Calculations on GaN, doped with 10^15.3 cm⁻³ Mg, grown at 950 °C with anion share 1 and 10^0 bar of hydrogen, annealed at 950 °C with our DFT code (r²SCAN) (remark: hydrogen from H2 or its compound with the anion, whichever gives it the lower chemical potential) yield a Fermi level at 300 K of 0.282 eV and an acceptor level of 0.218 eV.

Calculations on gallium-doped GeO2 with a dopant concentration of 10^18.3 cm⁻³, grown at 700 °C with anion share 0.9 and a hydrogen partial pressure of 10^−0.5 bar with our DFT code (r²SCAN) (remark: hydrogen from H2 or its compound with the anion, whichever gives it the lower chemical potential) yield a Fermi level at 300 K of 0.105 eV, an acceptor level of 0.112 eV, a log10 of the solubility per cm³ of 19.55 and a supersaturation of -0.438 eV.

With VASP (PBEsol), we obtain for ZnO grown in a hydrogen ambient (10^0 bar, 900 °C, anion share 1) with Na at a doping level of 10^15.9 cm⁻³ and given a post-growth anneal at 900 °C (remark: hydrogen from H2 or its compound with the anion, whichever gives it the lower chemical potential) a Fermi level at 300 K of 0.255 eV, an acceptor level of 0.234 eV, a log10 of the solubility per cm³ of 20.43 and a supersaturation of -1.32 eV.

Calculations on AlN, doped with 10^18 cm⁻³ Mg, grown at 1400 °C with anion share 1 with our DFT code (r²SCAN) yield a Fermi level at 300 K of 0.208 eV, an acceptor level of 0.309 eV and a supersaturation of -0.860 eV.

Calculations on SnO2, doped with 10^16 cm⁻³ In, grown at 1300 °C with anion share 1 with our DFT code (r²SCAN) yield a Fermi level at 300 K of 0.221 eV, an acceptor level of 0.147 eV, a log10 of the solubility per cm³ of 20.22 and a supersaturation of -1.82 eV.